{"formula": "4H-SiC", "sg": "P63mc", "case": "Cl on C's site next to Sc on Si's site, 4H polytype, charge +1, spin 1/2, on the quasi-cubic site of C and the quasi-cubic site of Si, about Cs symmetry, nucleus: Si with 4 C at 1.88 to 1.90 Å, 3.31 Å from the atom with the most spin", "xc": "DD-PBE0 on HSE06 geometries", "remark": "the isotropic part lacks core polarization", "isotropic part of the ²⁹Si hyperfine tensor [MHz]": -85.5, "b(²⁹Si) (A∥ = a + 2b) [MHz]": -1.98}
{"formula": "diamond cubic Si", "sg": "Fd-3m", "case": "As on Si's site next to Se on Si's site, charge 0, spin 1/2, about C3v symmetry, nucleus: Si with 4 Si at 2.35 to 2.36 Å, 3.86 Å from the atom with the most spin, mean of 3 alike", "xc": "PBEsol on HSE06 geometries", "remark": "probably depends on the cell's size; the isotropic part lacks core polarization", "isotropic part of the ²⁹Si hyperfine tensor [MHz]": -12.8, "b(²⁹Si) (A∥ = a + 2b) [MHz]": -0.57}